Calculations on Cr1 N5 Nb4 in I4/m, tetragonal with r²SCAN yield a near-Fermi-level density of states (DOS, window half-width ≈ 0.2 eV) of 0.369 states/eV per atom, a spin polarization around the Fermi energy of 20.85 % and a max. atomic spin moment m_s of 2.544 μB.